Computed values

| Formula | Case | Functional | Remark | Stable charge across the gap of Si [e] |
|---|---|---|---|---|
| Si dangling bond (backed by two Si and one O) with added H near the interface of SiO2 on Si(001) (model 3) | 0.8 angstroms inside the silicon from interface 2 | HISS | one site in one model; shallow levels aren't counted; a lower structure may be missing | 0.00 |
| an N dangling bond (backed by two Si) with Se in place of the N near the interface of Si4O5N2 on Si(001) | 4.5 Å into the amorphous Si4O5N2 from interface 2 | r²SCAN | one site in one model; shallow levels aren't counted | 0.00 |
| a Si dangling bond (backed by two Si and one O) with added F near the interface of La-doped HfO2/SiO2 on Si(001) | 0.4 Å into the Si from interface 4, the lower (001) face of Si against SiO2 | r²SCAN | one site in one model; shallow levels aren't counted; a lower structure may be missing | 0.00 |
| O vacancy with added 2 F near the interface of HfO2 on Si(001) | 0.3 Å into the amorphous HfO2 from interface 1, the upper (001) face of Si against HfO2 | HSE | one site in one model; shallow levels aren't counted | 0.00 |